[PBEsol+D3] Sr4Bi2Se (strontium bismuth selenide) in I4/mmm (remark: doubtful: it includes the strain energy of another functional's geometry): ΔH_f = -1.22 eV per atom
[r2SCAN+rVV10] ScAlTe3 (scandium aluminum telluride) in Cmc2_1 (remark: doubtful: it includes the strain energy of another functional's geometry): ΔH_f = -0.99 eV per atom